DFT results

| crystal | symmetry | system | functional | remark | EA [eV] |
|---|---|---|---|---|---|
| (10-10)-oriented ordered PbSn$_{2}$S$_{1.5}$Se$_{1.5}$ surface | P-3m1 | 7.2 Å slab | r2SCAN+rVV10 | - | 4.35 |
| platinum disulfide | Pbca | 2D sheet, 3 layers thick | rev-vdW-DF2 | - | 4.23 |
| (001)-oriented Cs$_{2}$HgF$_{4}$ surface | I4/mmm | 21.4 Å slab | N12-SX | - | 2.17 |
| RhNbO$_{4}$ | - | (001)-oriented slab, approximately 13 Å thick, indexed in the ordered unit cell, with Se on the outermost O sites | hybrid DFT (HSE06) | - | 5.01 |
| suredaite (PbSnS$_{3}$) | - | (010) slab, 7.8 Å slab | HISS | - | 3.54 |
| (010)-oriented arsenopyrite-type FeAsSe surface | - | 5.8 Å slab | HLE16 | - | 5.62 |
| KScSe2 | - | (11-20) film, about 14 Å thick (on the ordered crystal's own axes), with Rb for the outermost K | DFT (r2SCAN) | - | 2.46 |
| Al3PAs2 | I-4m2 | (100) surface, 4.0 Å film | DFT-LDA | - | 4.00 |
| (100)-oriented mercury selenide surface | Pmn2$_{1}$ | 15.8 Å slab | DFT (PBEsol) | - | 4.83 |
| (100)-oriented V$_{2}$AgO$_{6}$ surface | P-1 | 10.4 Å slab | DFT (r2SCAN) | doubtful | 6.63 |
| (010)-oriented Mg$_{3}$HfTi$_{2}$N$_{6}$ surface | C2/m | 4.6 Å slab | optB88-vdW | - | 4.01 |
| (100)-oriented cesium lead bromide surface | Cmcm | 4.5 Å slab | DFT-LDA | - | 3.23 |
| (11-20)-oriented BeZn$_{2}$SeTe$_{2}$ surface | P3m1 | 4.1 Å slab | DFT (r2SCAN) | - | 2.70 |
| ZrP2O6F2 | - | H substituting for F in a sheet, 1 in 6 | hybrid DFT (HSE06) | doubtful | 2.57 |
| (11-20)-oriented YTlGeBr$_{6}$ surface | P312 | 3.6 Å slab | hybrid DFT (HSE06) | doubtful: the cell's symmetry or starting geometry may have kept it from a lower structure | 3.55 |
| (110)-oriented KTlSe$_{3}$ surface | Cmc2$_{1}$ | 6.0 Å slab | DFT (PBEsol) | - | 3.10 |
| Mn2Ta2O7 | C2/m | (110) surface, 10.5 Å film | DFT (r2SCAN) | not the ground state | 3.32 |
| (010)-oriented Na$_{3}$Sr$_{2}$CaSb$_{2}$Bi surface | Amm2 | 13.9 Å slab | DFT (r2SCAN) | - | 2.01 |
| ordered Ga$_{0.5}$Al$_{0.5}$Se$_{0.5}$S$_{0.5}$ | P3m1 | 2D sheet, 1L | N12-SX | doubtful | 3.04 |
| (11-20)-oriented CaHgO$_{2}$ surface | P6$_{3}$/mmc | 8.9 Å slab | r2SCAN+D3(BJ)-ATM | - | 2.24 |
| (010)-oriented Cd$_{3}$Se$_{2}$Te surface | Imm2 | 6.6 Å slab | DFT-LDA | - | 4.35 |
| (101)-oriented Rb$_{2}$TeO$_{2}$F$_{4}$ surface | I4/m | 20.4 Å slab | DFT (r2SCAN) | - | 2.59 |
| PbSnSSe | Pm | 2D sheet, 2 layers thick | rVV10 | doubtful | 4.84 |
| SnSi4C2Ge3 | Imm2 | (100) surface, 7.0 Å film | hybrid DFT (HSE06) | - | 4.39 |